First-principles data

a-InGaZnO4 obtained at a quenching rate of 3 K ps⁻¹, In atom (bonded to 5 O at 2.02 to 2.18 Å), undefected host, quenched structure no. 8 by LAK on r2SCAN geometries (remark: such values missed their lab check, which had only other elements; a learned potential made the glass) → quadrupole coupling C_Q of ¹¹⁵In 346 MHz
amorphous oxide with a metal composition of In:Ga:Zn = 5:1:6, In atom (with a share of the trapped electrons; neighbours O at 2.10, 2.12 and 2.15 Å; nearest metal Zn at 2.91 Å; 3.0 Å from the defect) at interstitial H (charge -1; as a hydroxyl; nearest metals In at 2.5 Å, In at 2.6 Å, Zn at 2.6 Å, Zn at 2.7 Å and In at 2.9 Å) by HSE06 on r2SCAN geometries (remark: such values missed their lab check, which had only other elements; a learned potential made the glass; it may ionize in a larger cell; metals trap two of the electrons, and in HSE06 such forms are almost never as stable as charge +1; includes a lasting rearrangement of the glass) → quadrupole coupling C_Q of ¹¹⁵In 324 MHz, field-gradient asymmetry η 0.33